{"formula": "SiCl3OH adsorbed on the Si-terminated (10-11) surface of hexagonal MoSi2", "xc": "rev-vdW-DF2", "change in zero-point energy upon adsorption [eV]": 0.01, "q_Bader(ads) [e]": -0.08, "work function change upon adsorption at one adsorbate per 1.07 nm² [eV]": 0.29, "maximum harmonic vibrational wavenumber of the adsorbate [cm⁻¹]": 3419}
{"formula": "Co at the Σ17(410)[001] STGB in fcc Cu", "case": "replacing Cu at the most open boundary site, coverage of one solute atom per 0.79 nm²", "xc": "DFT (r2SCAN)", "remark": "this method missed its lab check", "ΔE_seg (bulk Cu substitutional reference, negative = exothermic segregation) [eV]": -0.12}
{"formula": "fluorine incorporated in place of oxygen in an amorphous In-Ga-O network (In-to-Ga ratio of 3 to 1)", "case": "Fermi level at the conduction band edge, reference states ½F2 and ½O2, oxygen site with original nearest neighbors Ga (2.01 Å) and In (2.07, 2.08, 2.28 Å)", "xc": "HISS", "remark": "a learned potential made the glass; not checked against measurements; one site in one model", "E^f (q = +1) [eV]": -0.59}
{"formula": "reaction Co(CO)3(NO)* → Co(CO)3* + NO* on Co/Si-terminated CoSi(100) precovered with 6.8 Cl per nm²", "case": "in-plane cell area 1.17 nm²", "xc": "harmonic transition-state theory on optB88-vdW//rev-vdW-DF2", "remark": "the same calculation in rev-vdW-DF2 missed its lab check on clean surfaces' barriers; the surface itself rearranges; the layer rearranges into a higher form than its reference, and a lower one may exist; may be too fast, as any rise to the separated fragments isn't counted", "log10(reaction probability per collision from the gas) at 300 °C, site blocking by the layer ignored": -5.4}